Computed values

Zn₃Al₂S₅Se (R3), (0001) plane strained biaxially by -1% | r²SCAN (remark: without LO-TO splitting) | maximum zone-center phonon frequency (no LO-TO splitting) 441 cm^-1
CoInSi (P2₁/m), (010) plane strained biaxially by +1% | PBEsol (remark: without LO-TO splitting) | maximum zone-center phonon frequency (no LO-TO splitting) 401 cm^-1
LaOs₂Al₂B (P4/mmm) | MACE-MPA-0 (machine-learned potential) (remark: without LO-TO splitting) | maximum zone-center phonon frequency (no LO-TO splitting) 495 cm^-1
Sc2S (P-3m1), +1.2% uniaxial strain along [1-100] | PBEsol (remark: without LO-TO splitting) | maximum zone-center phonon frequency (no LO-TO splitting) 347 cm^-1
LaRh₂Zn₃ (P6/mmm) | PET-MAD-S 1.6 (machine-learned potential) (remark: without LO-TO splitting) | maximum zone-center phonon frequency (no LO-TO splitting) 236 cm^-1
ZnCdSn₃O₈ (Cm) | r²SCAN (remark: without LO-TO splitting) | maximum zone-center phonon frequency (no LO-TO splitting) 672 cm^-1
Ti3WAl2 (P-3m1) | EAM (force field) (remark: without LO-TO splitting) | maximum zone-center phonon frequency (no LO-TO splitting) 276 cm^-1
LuSF (P4/nmm) | r²SCAN (remark: without LO-TO splitting) | maximum zone-center phonon frequency (no LO-TO splitting) 379 cm^-1
MgCrO4 (P21/c) | PBEsol (remark: without LO-TO splitting) | maximum zone-center phonon frequency (no LO-TO splitting) 1046 cm^-1
Zr2Sn (I4/mmm) | r²SCAN (remark: without LO-TO splitting) | maximum zone-center phonon frequency (no LO-TO splitting) 204 cm^-1
Hf4PtPd (P4/mmm), -2.4% uniaxial strain along [001] | PET-OMAD-S (machine-learned potential) (remark: without LO-TO splitting) | maximum zone-center phonon frequency (no LO-TO splitting) 170 cm^-1
NiCr (Pmma) | HSE06 (remark: without LO-TO splitting) | maximum zone-center phonon frequency (no LO-TO splitting) 314 cm^-1
Cd2Pt3Si (R-3m) | SevenNet-0 (machine-learned potential) (remark: without LO-TO splitting) | maximum zone-center phonon frequency (no LO-TO splitting) 260 cm^-1
Cu₂Ga₃ (P3̄m1), at the lattice parameters of Cu₂Al₃ | r²SCAN (remark: without LO-TO splitting) | maximum zone-center phonon frequency (no LO-TO splitting) 237 cm^-1
VNbC2 (P-6m2) | MACE-MPA-0 (machine-learned potential) (remark: without LO-TO splitting) | maximum zone-center phonon frequency (no LO-TO splitting) 565 cm^-1
Sr₂Au (Pnnm), (010) plane strained biaxially by -1.2% | r²SCAN (remark: without LO-TO splitting) | maximum zone-center phonon frequency (no LO-TO splitting) 131 cm^-1
CuNiZn₂ (P4/mmm) | PBEsol (remark: without LO-TO splitting) | maximum zone-center phonon frequency (no LO-TO splitting) 250 cm^-1
Cd₄ZnSeTe₄ (I4̄m2), (001) biaxial strain, ε∥ = -2.25%, ε⊥ = 0 | Stillinger-Weber (force field) (remark: without LO-TO splitting) | maximum zone-center phonon frequency (no LO-TO splitting) 272 cm^-1
Sr₃CaLi₂ (P4/mmm) | HSE06 (remark: without LO-TO splitting) | maximum zone-center phonon frequency (no LO-TO splitting) 223 cm^-1
YTiPt (P4/nmm) | PBEsol (remark: without LO-TO splitting) | maximum zone-center phonon frequency (no LO-TO splitting) 295 cm^-1
CaPt₃B₂ (P6/mmm) | SevenNet-l3i5 (machine-learned potential) (remark: without LO-TO splitting) | maximum zone-center phonon frequency (no LO-TO splitting) 373 cm^-1
RbPdO₆Br (P312), at the lattice parameters of CsPdO₆Br | PBEsol (remark: without LO-TO splitting) | maximum zone-center phonon frequency (no LO-TO splitting) 644 cm^-1
B1 YN, applied [001]–[110] shear of +3.6% | HSE06 (remark: without LO-TO splitting) | maximum zone-center phonon frequency (no LO-TO splitting) 207 cm^-1
Al₄CO₄ (Cmc2₁), uniaxial strain ε = +1.5% along [001] | PBEsol (remark: without LO-TO splitting) | maximum zone-center phonon frequency (no LO-TO splitting) 888 cm^-1